First-principles data

At the DFT-r2SCAN level, Sb replacing Ge or Si at the interface between Si₀.₇₅Ge₀.₂₅ and the Si(110) substrate (1.19×10¹⁴ per cm²) (remark: the alloy is an ordered stand-in) shows an energy relative to the main interface site (in place of Si, in the interior of Si) of 0.01 eV, an energy relative to the main interface site (in place of Si, in the fifth atomic layer of Si) of 0.01 eV, an energy relative to the main interface site (in place of Si, in the third atomic layer of Si) of 0.01 eV, an energy relative to the main interface site (in place of Si, in the second atomic layer of Si) of 0.01 eV, an energy relative to the main interface site (in place of Si, in the first atomic layer of Si) of 0.01 eV and an energy relative to the main interface site (in place of Ge, in the first atomic layer of Si0.75Ge0.25) of 0.00 eV.

At the DFT-r2SCAN level, Se impurity on the Si site at the Al(001)/Si(001) interface (1.69×10¹⁴ per cm²) (remark: the contact is strongly strained; an idealized interface; this method failed its lab check) shows an energy relative to the main interface site (in place of Si, in the interior of Si) of 2.37 eV, an energy relative to the main interface site (in place of Si, in the sixth atomic layer of Si) of 2.18 eV, an energy relative to the main interface site (in place of Si, in the third atomic layer of Si) of 1.65 eV, an energy relative to the main interface site (in place of Si, in the first atomic layer of Si) of 0.00 eV and an energy relative to the main interface site (in place of Al, in the interior of Al) of 1.82 eV.

According to DFT-r2SCAN, Sc in place of Ni at the interface of NiSi2(001) on Si(001) (1.69×10¹⁴ per cm²) (remark: another sort of site lies lower; a lone dopant may differ; an idealized interface; this method failed its lab check) has an energy relative to the main interface site (in place of Si, in the interior of NiSi2) of -0.28 eV.

According to DFT-r2SCAN, Sb in place of As at the interface of Al0.25Ga0.75As on GaAs(001) (1.56×10¹⁴ per cm²) has an energy relative to the main interface site (in place of As, in the interior of GaAs) of 0.00 eV, an energy relative to the main interface site (in place of As, in the eighth atomic layer of GaAs) of 0.00 eV, an energy relative to the main interface site (in place of As, in the fourth atomic layer of GaAs) of 0.00 eV, an energy relative to the main interface site (in place of As, in the second atomic layer of GaAs) of 0.00 eV, an energy relative to the main interface site (in place of As, in the first atomic layer of Al0.25Ga0.75As) of 0.08 eV and an energy relative to the main interface site (in place of As, in the interior of Al0.25Ga0.75As) of 0.08 eV.

At the DFT-r2SCAN level, Al- or Ga-site Mn at the Al₀.₂₅Ga₀.₇₅N-on-GaN(0001) interface (2.85×10¹⁴ per cm²) shows an energy relative to the main interface site (in place of Ga, in the interior of Al0.25Ga0.75N) of 0.02 eV.

At the DFT-r2SCAN level, substitutional Mo on the Ti site at the TiSi(101)/Si(001) interface (1.69×10¹⁴ per cm²) (remark: an idealized interface; this method failed its lab check) shows an energy relative to the main interface site (as an interstitial, in the interior of Si) of 3.18 eV, an energy relative to the main interface site (in place of Ti, in the first atomic layer of TiSi) of 0.33 eV, an energy relative to the main interface site (in place of Ti, in the second atomic layer of TiSi) of 0.00 eV, an energy relative to the main interface site (in place of Ti, in the third atomic layer of TiSi) of 0.27 eV and an energy relative to the main interface site (in place of Ti, in the interior of TiSi) of 0.11 eV.

At the DFT-HSE06 level, Cl as an interstitial at the interface of TiC(111) on 4H-SiC(0001) (3.05×10¹⁴ per cm²) (remark: a lone dopant may differ; an idealized interface; the same calculation in r2SCAN failed its lab check on Si and Ge) shows an energy relative to the main interface site (as an interstitial, in the interior of 4H-SiC) of 5.75 eV, an energy relative to the main interface site (as an interstitial, in the interface) of 0.00 eV and an energy relative to the main interface site (as an interstitial, in the interior of TiC) of 0.83 eV.

According to DFT-r2SCAN, interstitial Li at the Si₀.₅Ge₀.₅/Ge(001) interface (1.55×10¹⁴ per cm²) (remark: the alloy is an ordered stand-in) has an energy relative to the main interface site (as an interstitial, in the interior of Ge) of 0.07 eV, an energy relative to the main interface site (as an interstitial, in the interface) of 0.00 eV and an energy relative to the main interface site (as an interstitial, in the interior of Si0.5Ge0.5) of -0.11 eV.

According to DFT-r2SCAN, CoSi₂(001)/Si(001) interface containing a half-occupied Co plane, with Zr substituted for Co (1.69×10¹⁴ per cm²) (remark: another sort of site lies lower; the contact is strongly strained; a lone dopant may differ; an idealized interface; this method failed its lab check) has an energy relative to the main interface site (as an interstitial, in the interior of Si) of 2.98 eV, an energy relative to the main interface site (in place of Co, in the interface) of 0.00 eV, an energy relative to the main interface site (as an interstitial, in the interface) of -0.76 eV, an energy relative to the main interface site (in place of Co, in the first atomic layer of CoSi2) of 0.97 eV, an energy relative to the main interface site (in place of Co, in the interior of CoSi2) of 2.17 eV and an energy relative to the main interface site (as an interstitial, in the interior of CoSi2) of 0.96 eV.

According to DFT-r2SCAN, Sb_Si substitutional impurity at the TiSi(001)∥Si(111) interface (1.95×10¹⁴ per cm²) (remark: the contact is strongly strained; an idealized interface; this method failed its lab check) has an energy relative to the main interface site (in place of Si, in the second atomic layer of TiSi) of 0.60 eV and an energy relative to the main interface site (in place of Si, in the interior of TiSi) of 1.05 eV.

According to DFT-r2SCAN, interstitial F at the Si₀.₅Ge₀.₅/Si(001) interface (1.69×10¹⁴ per cm²) (remark: the alloy is an ordered stand-in) has an energy relative to the main interface site (as an interstitial, in the interior of Si) of 0.03 eV, an energy relative to the main interface site (as an interstitial, in the interface) of 0.00 eV and an energy relative to the main interface site (as an interstitial, in the interior of Si0.5Ge0.5) of -0.03 eV.

According to DFT-HSE06, interstitially incorporated Na at the SiO₂/Si(110) boundary, graded interface structure (1.59×10¹⁴ per cm²) (remark: energies inside the insulator are largely the cost of charging the slab; an idealized interface; this method failed its lab check) has an energy relative to the main interface site (as an interstitial, in the interior of Si) of 2.31 eV and an energy relative to the main interface site (as an interstitial, in the interface) of 0.00 eV.